Simulation summary

| compound | symmetry | case | theory | remark | DOS within ~0.2 eV of E$_{F}$ [states/eV per atom] |
|---|---|---|---|---|---|
| TaWC$_{2}$ | R-3m | -1.2% uniaxial strain along [1-100] | rev-vdW-DF2 | doubtful: the k-mesh, or the interpolation on it, may be too coarse | 0.374 |